With PET-MAD-S 1.6 (machine-learned potential), we obtain for PtPdGeSi (space group P2_1/m) a polycrystalline shear modulus in the Voigt-Reuss-Hill approximation of 60.15 GPa, an E_Hill of 157.8 GPa, a Poisson's ratio ν_H in the Hill approximation of 0.312, a longitudinal sound speed in the polycrystalline material of 4.546 km s⁻¹, a polycrystalline transverse sound velocity of 2.376 km s⁻¹ and a Debye temperature from elastic constants of 316.2 K. With DFT-PBEsol, we obtain for ScInGaAlS6 (space group Cm) a calculated band gap of 1.37 eV.